Calculated properties

| Crystal | Functional | Energy relative to the fcc structure [meV/atom] |
|---|---|---|
| bcc Pt | PET-OMAD-S (machine-learned potential) | 111.4 |